Simulation summary

crystal & space group & system & lab value & functional & result \\
\hline
BaLaMnFeO6 & R3 & - & - & r²SCAN+U & ρ 6.66 g/cc; decomposition energy (negative if stable) 33 meV atom⁻¹ \\
Ca2Si & Fm-3m & - & Ca2Si (PbCl2 type, Pnma): density 2.17 g/cm³ & r²SCAN & ρ 1.96 g/cc; decomposition energy (negative if stable) -43 meV atom⁻¹; cohesive energy (E_coh) 3.49 eV per atom \\
CrHfO5 & C2/m & - & - & r²SCAN+rVV10 & ρ 5.89 g/cc; decomposition energy (negative if stable) 33 meV atom⁻¹; cohesive energy (E_coh) 6.12 eV per atom \\
Ba4ZnScRuMoO12 & Pmmn & - & - & r²SCAN+U+rVV10 & ρ 6.55 g/cc; decomposition energy (negative if stable) 3 meV atom⁻¹ \\
SrCrTiO6 & P-1 & - & - & r²SCAN & ρ 3.95 g/cc; decomposition energy (negative if stable) 44 meV atom⁻¹; cohesive energy (E_coh) 5.77 eV per atom \\
Nb5B3 & P-1 & - & - & r²SCAN & ρ 7.90 g/cc; decomposition energy (negative if stable) 35 meV atom⁻¹; cohesive energy (E_coh) 6.97 eV per atom; D(E_F) 0.49 per eV per atom \\
LaNi2NO5 & P-1 & - & - & r²SCAN+U & ρ 5.27 g/cc; decomposition energy (negative if stable) 74 meV atom⁻¹; D(E_F) 0.08 per eV per atom \\
Fe2NiGa4 & I4/mmm & - & - & r²SCAN & ρ 7.78 g/cc; decomposition energy (negative if stable) 69 meV atom⁻¹; cohesive energy (E_coh) 3.77 eV per atom; D(E_F) 0.16 per eV per atom \\
GaGeBi2 & P3 & - & - & r²SCAN+rVV10 & ρ 7.49 g/cc; decomposition energy (negative if stable) 70 meV atom⁻¹; cohesive energy (E_coh) 2.98 eV per atom; D(E_F) 0.14 per eV per atom \\
LiZr10CoPd10Pb10 & C222 & - & - & GGA-PBEsol & ρ 10.32 g/cc; decomposition energy (negative if stable) 54 meV atom⁻¹; D(E_F) 0.27 per eV per atom \\
ZrMoO5 & P21/c & - & - & r²SCAN+rVV10 & ρ 5.25 g/cc; decomposition energy (negative if stable) 81 meV atom⁻¹; cohesive energy (E_coh) 6.50 eV per atom \\
Gd2SnO5 & Pnma & - & - & r²SCAN+rVV10 & ρ 7.33 g/cc; decomposition energy (negative if stable) 85 meV atom⁻¹; cohesive energy (E_coh) 6.36 eV per atom \\
LaTi4Pd2 & P4/nmm & - & - & r²SCAN & ρ 6.65 g/cc; cohesive energy (E_coh) 4.80 eV per atom; D(E_F) 0.683 per eV per atom \\
RhSi3 & C2/c & - & - & r²SCAN & ρ 5.44 g/cc; cohesive energy (E_coh) 5.09 eV per atom; D(E_F) 0.327 per eV per atom \\
Th2COTe & I-4m2 & - & - & r²SCAN & ρ 9.16 g/cc; decomposition energy (negative if stable) -46 meV atom⁻¹; cohesive energy (E_coh) 6.96 eV per atom \\
Ti2SiO6 & P2 & - & - & r²SCAN & ρ 3.32 g/cc; decomposition energy (negative if stable) 51 meV atom⁻¹; cohesive energy (E_coh) 6.63 eV per atom \\
TiAu6 & C2/m & - & - & r²SCAN & ρ 16.99 g/cc; decomposition energy (negative if stable) 10 meV atom⁻¹; cohesive energy (E_coh) 3.81 eV per atom; D(E_F) 0.33 per eV per atom \\
rock-salt AgBr & Fm-3m & - & density 6.32 g/cm³, cohesive energy 496.8 kJ/mol (298 K) & r²SCAN+rVV10 & ρ 6.62 g/cc; decomposition energy (negative if stable) -53 meV atom⁻¹; cohesive energy (E_coh) 2.76 eV per atom \\
CrCoIrPdPtZn3 & P4mm & - & - & r²SCAN & ρ 12.26 g/cc; cohesive energy (E_coh) 3.98 eV per atom; D(E_F) 0.435 per eV per atom \\
TeS2 & P-3m1 & no spin & - & r²SCAN+rVV10 & ρ 4.32 g/cc; cohesive energy (E_coh) 2.80 eV per atom \\
VSn & P6/mmm & - & - & r²SCAN & ρ 6.88 g/cc; cohesive energy (E_coh) 4.09 eV per atom; D(E_F) 0.399 per eV per atom \\
CaVN2 & P4/nmm & - & - & r²SCAN & ρ 3.85 g/cc; decomposition energy (negative if stable) 98 meV atom⁻¹ \\
NbAuSn2 & R-3m & - & - & r²SCAN & ρ 10.59 g/cc; decomposition energy (negative if stable) 269 meV atom⁻¹; cohesive energy (E_coh) 3.98 eV per atom; D(E_F) 0.52 per eV per atom \\
Tm2B31C4 & P-3m1 & - & - & r²SCAN & ρ 4.07 g/cc; decomposition energy (negative if stable) 16 meV atom⁻¹; D(E_F) 0.07 per eV per atom \\
GeIrO3 & Pm & - & - & r²SCAN & ρ 10.06 g/cc; decomposition energy (negative if stable) 104 meV atom⁻¹; cohesive energy (E_coh) 5.18 eV per atom; D(E_F) 0.19 per eV per atom \\
TiTeF8 & P21/c & - & - & r²SCAN+rVV10 & ρ 3.58 g/cc; decomposition energy (negative if stable) 13 meV atom⁻¹; cohesive energy (E_coh) 4.40 eV per atom \\
CuAs2O6 & C2/m & - & - & r²SCAN+U & ρ 5.75 g/cc; decomposition energy (negative if stable) -16 meV atom⁻¹ \\
CuO & I41/acd & - & CuO (monoclinic, C2/c): density 6.4 g/cm³ (298 K) & r²SCAN+U+rVV10 & ρ 6.88 g/cc \\
GaTiSbO6 & Imm2 & - & - & r²SCAN+rVV10 & ρ 5.85 g/cc; decomposition energy (negative if stable) 1 meV atom⁻¹; cohesive energy (E_coh) 5.47 eV per atom \\
Ta7C & P-1 & - & - & r²SCAN & ρ 16.01 g/cc; decomposition energy (negative if stable) 52 meV atom⁻¹; cohesive energy (E_coh) 8.13 eV per atom; D(E_F) 0.89 per eV per atom \\
MnOsIrSn & F-43m & - & - & r²SCAN & ρ 15.04 g/cc; decomposition energy (negative if stable) 197 meV atom⁻¹; cohesive energy (E_coh) 5.50 eV per atom; D(E_F) 0.44 per eV per atom \\
Pt3CTe & R-3 & - & - & r²SCAN+rVV10 & ρ 14.24 g/cc; decomposition energy (negative if stable) 339 meV atom⁻¹; cohesive energy (E_coh) 5.52 eV per atom; D(E_F) 0.42 per eV per atom \\